DFT results

| compound | space group | method | result |
|---|---|---|---|
| Ni2RhPt | I4/mmm | r2SCAN meta-GGA | site moments (Ni) 0.98 μB; site moments (Rh) 0.88 μB; site moments (Pt) 0.41 μB |
| Eu2H3Br | P-3m1 | r2SCAN meta-GGA | site moments (Eu) 6.66 μB |
| Ba2CdUS5 | Cmc21 | r2SCAN+rVV10 | site moments (U) 1.89 μB |
| Ag3ZrCl2F6 | C2/m | r2SCAN meta-GGA | site moments (Cl) 0.12 μB |
| Y4GaSn | C2/c | r2SCAN meta-GGA | site moments (Ga) -0.03 μB; site moments (Sn) -0.07 μB |
| Mn6Ga2C | P4/mmm | r2SCAN meta-GGA | site moments (Ga) -0.08 μB; site moments (C) -0.23 μB |
| ZnNiPdF6 | P-31c | r2SCAN+U | site moments (Ni) 1.73 μB; site moments (Pd) -1.44 μB; site moments (F) -0.03 μB |
| ZrV6Ga6 | Immm | r2SCAN meta-GGA | site moments (Zr) -0.06 μB |
| V5Cr4Fe | P4/mmm | r2SCAN meta-GGA | site moments (Fe) 2.22 μB |
| RbCeZn2Cl8 | R-3 | r2SCAN+U | site moments (Ce) 0.99 μB |
| Cs2CdF5 | P4/mmm | r2SCAN meta-GGA | site moments (Cd) 0.22 μB |
| NaAg2NiF6 | P21/c | r2SCAN+U | site moments (Ag) 0.32 μB; site moments (Ni) 1.76 μB |
| TlNpSn2Cl8 | P-1 | r2SCAN+U | site moments (Np) 3.70 μB |
| Cu3Zn(OH)6Cl2 | P-3m1 | r2SCAN+U+rVV10 | site moments (Cu) 0.73 μB; site moments (O) 0.06 μB |
| NiRh3Ga2 | P-3m1 | r2SCAN meta-GGA | site moments (Ni) 1.06 μB |
| CsV(SO4)2 | R-3 | r2SCAN+U | site moments (V) 1.58 μB |
| LaEuCuS3 | Pnma | r2SCAN meta-GGA | site moments (Eu) 6.81 μB |
| La5Sn3Cl | P63/mcm | r2SCAN meta-GGA | site moments (Sn) -0.07 μB |
| AuVTe4 | P21/c | r2SCAN+rVV10 | site moments (Au) -0.07 μB; site moments (V) 2.16 μB |
| FeRh3Al2 | P4/mmm | r2SCAN meta-GGA | site moments (Fe) 3.42 μB |
| Ni3RuRh3 | P63/m | r2SCAN meta-GGA | site moments (Ni) 0.79 μB; site moments (Ru) 0.08 μB; site moments (Rh) 0.31 μB |
| CsNpBr6 | C2/c | r2SCAN+rVV10 | site moments (Np) 2.36 μB |
| Cs2Cu2PuO6 | R-3m | r2SCAN meta-GGA | site moments (Cu) -0.43 μB; site moments (Pu) 1.77 μB; site moments (O) -0.20 μB |
| KEuCu2Te4 | P4mm | r2SCAN+rVV10 | site moments (Eu) 6.82 μB |